| Formula | Space group | System | Theory | Remark | ΔE_f [eV atom⁻¹] |
|---|---|---|---|---|---|
| rhombohedral Pd6Y2B | R-3m, no. 166 | - | DFT (r2SCAN) | - | -0.86 |
| monoclinic FeMn2 | C2/c, no. 15 | - | DFT (r2SCAN) | doubtful: a missing or small moment may come from starting with too little spin, or none | 0.53 |
| trigonal Y2Mg4Ca3 | P-3m1, no. 164 | - | DFT-PBEsol | - | -0.02 |
| orthorhombic Zr2PdCo3Si4 | C222, no. 21 | - | DFT (r2SCAN) | - | -0.74 |
| tetragonal RuCs2F2Br4 | I4/mmm, no. 139 | - | DFT (r2SCAN) | - | -1.75 |
| orthorhombic W2ULaB8 | Amm2, no. 38 | - | AM05 | doubtful: it includes the strain energy of another functional's geometry | -0.49 |
| tetragonal Nb2Se | P4/nmm, no. 129 | freestanding sheet, 1-layer slab | r2SCAN-L | doubtful: it includes the strain energy of another functional's geometry | -0.55 |
| monoclinic ordered FeSi0.75Ge1.25 | C2, no. 5 | - | AM05 | doubtful: it includes the strain energy of another functional's geometry | -0.11 |